Calculated properties

Sb at the Σ7 (321)[-111] symmetric tilt grain boundary in bcc Mo, one solute atom per 0.93 nm²
functional: RPBE
remark: only its sign in r2SCAN was checked against measurements
Rice-Wang embrittlement energy per solute atom, signed negative for embrittlers and positive for cohesion enhancers, solute not redistributed after cleavage: -1.35 eV